Crystal; Symmetry; Theory; Remark; Result
NbEuO4; I41/a; r2SCAN meta-GGA; -; site moments (Eu) 5.97 μB
In2O2F6; Fmmm; r2SCAN+rVV10; -; "gap slope with pressure 180 meV/GPa; computed gap slope with log volume -1.15 eV; computed least direct gap slope with log volume -0.99 eV; log moment slope with log volume 0.01; hydrostatic bulk modulus 6.4 GPa"
Ag2InS3; Fdd2; r2SCAN meta-GGA; -; "electrons per atom (filled shells, Ag 4d) 9.7; band centre from the Fermi level (filled shells, Ag 4d) -3.42 eV; electrons per atom (filled shells, In 5s) 1.0; band centre from the Fermi level (filled shells, In 5s) -6.59 eV; electrons per atom (filled shells, In 5p) 1.5; electrons per atom (filled shells, S 3p) 4.8"
W3BiTl2O12; R-3m; r2SCAN meta-GGA; -; "resistivity times mean free path along worst axis 178 ×10⁻¹⁶ Ω m²; spin polarisation of current 17 %"
In5Ca; Immm; r2SCAN meta-GGA; metallic, and in good metals electrons carry most of the heat; "bulk over shear modulus 4.19; longitudinal sound speed 2.96 km/s; transverse sound speed 1.26 km/s; mean sound speed 1.42 km/s; Debye temperature 143 K; minimum lattice thermal conductivity 0.35 W/(m K)"
Ir2TaTiLa; I-4m2; r2SCAN meta-GGA; -; resistivity times mean free path along worst axis 26.5 ×10⁻¹⁶ Ω m²
IrMgNaH4; P21/m; r2SCAN meta-GGA; -; distance to the next valence band 0.61 eV
Y6PTe3Se2; C2/m; r2SCAN+rVV10; -; elastic constant (C46) 23.5 GPa
SnAlPd6; P4/mmm; r2SCAN meta-GGA; -; states at the Fermi level 0.65 per eV per atom
MnZrGe; P4/nmm; r2SCAN meta-GGA; -; "colour CIELAB (L*) 75; colour CIELAB (a*) 2; colour CIELAB (b*) 3; colour CIELAB (C*) 3"
TiZr2Se6; C2/m; r2SCAN+rVV10; -; "hole density of states mass 0.93 m_e; effective density of valence states at 300 K 2.2e+19 per cm³; distance to the next valence band 0.00 eV"
Mg2Pd2Au7; Immm; r2SCAN meta-GGA; -; "mean Bader charge (Mg) 1.65 e; mean Bader charge (Pd) -0.19 e; mean Bader charge (Au) -0.42 e"
BaCr(PO4)2; P-3; r2SCAN+U shifted to the HSE06 gap; -; "refractive index at long wavelengths 1.99; electronic permittivity 3.97; refractive index at 589 nm 2.47; birefringence at long wavelengths 0.030; birefringence at 589 nm 0.322; onset of direct absorption at 1 per μm 2.15 eV"
PdMg8; I4/mmm; r2SCAN meta-GGA; -; mean Bader charge (Pd) -4.57 e
Ca2ZnCrN4; Pmn21; r2SCAN meta-GGA; -; mean electron effective mass 1.20 electron masses
Ni16Mn6P7; Fm-3m; r2SCAN meta-GGA; -; "reflectance (450 nm) 51 %; reflectance (550 nm) 52 %; reflectance (633 nm) 54 %; reflectance (650 nm) 54 %"